Calculated properties

Task: estimate the rev-vdW-DF2//r²SCAN+rVV10 result for the reaction Zn* + DME(g) → Zn(DME)* (DME = 1,2-dimethoxyethane) at a top Zn atom (originally bonded to 5 F) on (110) ZnF2 surface (cell area 1.65 nm²) (remark: not checked against measurements).
Answer: reaction energy of the ligand uptake step -1.69 eV

Q: What does transition-state theory on RPBE with r²SCAN+rVV10's prefactor give for one adsorbed Re atom on an Ir(100) substrate (remark: the same calculation in r2SCAN+rVV10 missed its lab check on barriers; the prefactor is assumed, and may be tenfold off)?
A: The per-path rate constant for adatom exchange with a surface atom at 25 °C is 23 s⁻¹, the per-path rate constant for adatom exchange with a surface atom at 100 °C is 3900 s⁻¹, the per-path rate constant for adatom exchange with a surface atom at 250 °C is 1.3e+06 s⁻¹ and the per-path rate constant for adatom exchange with a surface atom at 400 °C is 3.4e+07 s⁻¹.

Q: What does HSE06 ΔSCF on r²SCAN+rVV10 geometries give for a C atom (bonded to 2 C and N) of intact adsorbed aniline on pristine In0.5Ga0.5As (110) facet (surface coverage 0.69 nm⁻²) (remark: its lab check passed, but had no case like this; the alloy is an ordered stand-in; less sure, as electrons probably drifted into a level that the hole pulls down)?
A: The C 1s binding energy (referenced to the vacuum level of the adsorbate-free surface, calibrated to one measured line) is 291.10 eV.

Task: estimate the PBEsol on HSE06 geometries result for an Y_La-N_O pair in hexagonal lanthana (charge 0, spin 1/2, on the O site with 6 La at a mean 2.73 Å, about Cs symmetry, nucleus: O with 4 La at 2.37 to 2.45 Å, 3.16 Å from the atom with the most spin).
Answer: a_iso(¹⁷O) -0.90 MHz, ¹⁷O anisotropic hfi parameter (A∥ − a)/2 -2.14 MHz, ¹⁷O NQCC -0.59 MHz and Voronoi spin population of the atom 0.014 electrons

Q: What does hybrid DFT (HSE06) give for an As-vacancy defect close to the Al2O3-on-GaAs(001) interface (GaAs termination: Ga) (distance into GaAs from interface 1 of 1.7 Å, interface 1 being the upper (001) face of GaAs with cation termination, against Al2O3, neighbours 4 Ga) (remark: one site in one model; the defect moves or rebonds away from this site)?
A: The net spin polarization N↑ − N↓ in charge state -2 is 1 μ_B, the R_min(Ga-Ga) across the vacancy (charge -2) is 2.45 Å and the largest local magnetic moment by Hirshfeld analysis, on As, charge state -2 is 0.18 μ_B.

Q: What does RPBE//r²SCAN+rVV10 give for the reaction Zr(CF3COO)2* + 2 F* → Zr vacancy + ZrF2(CF3COO)2(g) at a top Zr atom (originally bonded to 6 F; already out on the surface, 6.4 Å from its lattice site) on F-covered monoclinic ZrO2(-111), 18.0 F atoms/nm² (rebuilt surface geometry, in-plane cell area 1.33 nm²) (remark: not checked against measurements; the surface has many rebuilt forms, and lower ones may exist; the surface is metastable, as it has a lower form)?
A: The E_des of the etch product is 0.55 eV.

Q: What does DD-PBE0 give for F on O's site in amorphous Ga-Zn oxide (Ga:Zn = 1:1) (at an O site originally bonded to Ga at 1.84 Å, Ga at 1.89 Å, Zn at 1.91 Å) (remark: a learned potential made the glass; not checked against measurements; one site in one model; one of its charges may have a lower form; includes a lasting rearrangement of the glass)?
A: The (+/-) thermodynamic transition level below the conduction band edge is 0.36 eV.

Q: What does PBEsol ΔSCF on r²SCAN+rVV10 geometries give for a Cl atom (bonded to Hf, and to Zr of the surface; accepting an H bond from O; one of 2 alike) of intact adsorbed HfCp2Cl2 on hydroxylated monoclinic ZrO2(-111), with 4.5 bridging OH per nm² (coverage 0.75 per nm²) (remark: its lab check passed, but had no case like this; partly dissociated, with a bond stretched by over 18%; at best metastable, as a reacted form is lower; a bond of the surface opens)?
A: The Cl 2p3/2 binding energy (referenced to the vacuum level of the adsorbate-free surface, calibrated to one measured line) is 203.49 eV.

Q: What does r²SCAN molecular dynamics give for the recoil ejection of Cu from the surface of clean (110)-oriented copper surface (outermost Cu with 7 Cu–Cu bonds to the surface, kicked 50° from the outward normal at a random open azimuth, 0.72 nm² cell, 0 K) (remark: not checked against measurements; may be off, as the trajectory didn't conserve energy well)?
A: The estimated asymptotic outward kinetic energy of Cu for an initial recoil energy of 10.89 eV is 0.01 eV.

Q: What does PBE0-D3(BJ)//ωB97X-D3(BJ) give for the gas-phase proton-transfer reaction Hf(CH3O)3(NH2) + NH3 → Hf(CH3O)2(NH2)2 + CH3OH (remark: the same calculation in ωB97M-V missed its lab check on transition metals' reaction enthalpies)?
A: The Δ_rH(298 K) is 71.1 kJ mol⁻¹.

Q: What does DD-PBE0 on HSE06 geometries give for a S_N-O_N pair in zinc-blende boron nitride (charge +1, spin 1/2, about Cs symmetry, nucleus: B with 2 N at 1.47 Å and 1 S at 1.70 Å, with the most spin) (remark: this charge is never the stable one)?
A: The ¹¹B Fermi contact term A_iso is 59.8 MHz, the ¹¹B anisotropic hyperfine constant b (A∥ = a + 2b) is 38.2 MHz, the boron-11 quadrupole coupling constant (QCC) is -0.88 MHz and the Voronoi spin population of the atom is 0.447 electrons.

Q: What does r²SCAN+rVV10 give for Ti_4 on bare Si(100)-p(2×2) with tilted (buckled) dimers (minimum-energy configuration found, non-reacted with the surface) (remark: this method missed its lab check; may include a change of the surface itself; an atom lies within the surface; the intact adatom is only metastable; a much lower form may have been missed; the flat form isn't level)?
A: The cluster binding energy per atom vs. separated adatoms on the surface (positive = bound) is -0.12 eV.